Simulation summary

Q: What does DFT-PBEsol give for the (001) face of rhodium molybdenum oxide Rh2MoO6 (P4_2/mnm) (9.0 Å thin film)?
A: The surface energy is 1.54 J/m².

Task: estimate the DFT-HSE06 result for Zn substituting for In (site 2 of 2) in Sc9In3N2 (P-3m1) (1 in 6).
Answer: density of states within about 0.4 eV of the Fermi level 0.621 states/eV per atom

Q: What does r²SCAN+D3(BJ) give for Ga2InBAs4(11-20) surface (R3m) (3.9 Å thin film)?
A: The electron affinity is 3.65 eV.

Q: What does PET-OMat-S (machine-learned potential) give for Fe4Pd4Ni (I4/mmm)?
A: The elastic constant C44 is 74.86 GPa, the Poisson's ratio (Hill average) is 0.355, the longitudinal speed of sound in a polycrystal is 4.810 km/s, the transverse speed of sound in a polycrystal is 2.281 km/s and the elastic Debye temperature is 320.8 K.

Task: estimate the vdW-DF-cx result for a nanosheet of copper tin chloride Cu2SnCl6 (R-3) (1 layer thick) (remark: doubtful).
Answer: hole mass (harmonic mean over directions) 2.405 m_e

Task: estimate the DFT-PBEsol result for Y2SbTe(11-20) surface (R-3m) (8.6 Å thin film).
Answer: work function 3.54 eV

Q: What does DFT-r2SCAN give for a (110)-cut slab of B4CO4 (≈12-Å-thick layer, indices in the ordered crystal's lattice basis)?
A: The electron affinity is 2.45 eV.

Q: What does r²SCAN+D3(BJ) give for the Ca-Mg-Cu compound CaMg6Cu6 (C2/m)?
A: The density of states within about 0.4 eV of the Fermi level is 0.391 states/eV per atom.

Task: estimate the LAK result for the Zr-Zn-Pb compound Zr5ZnPb3 (P6_3/mcm).
Answer: density of states within about 0.4 eV of the Fermi level 0.638 states/eV per atom

Q: What does DFT-HSE06 give for a neutral V vacancy in Ti2VCN2 (I4mm) (30-atom cell, from the pure elements) (remark: doubtful: it includes the strain energy of another functional's geometry)?
A: The formation energy is 1.87 eV.

Task: estimate the DFT-HSE06 result for a F atom occupying a C lattice site in rhombohedral trinickel carbide (1 of 8 replaced) (remark: doubtful: it includes the strain energy of another functional's geometry).
Answer: substitution energy 0.73 eV

Task: estimate the PBEsol+DMFT result for the niobium rhodium antimonide NbRhSb (F-43m).
Answer: largest lasting moment of a d shell in the paramagnet 0.381 μB, largest instantaneous moment of a d shell 1.791 μB and mass enhancement of the quasiparticles 1.198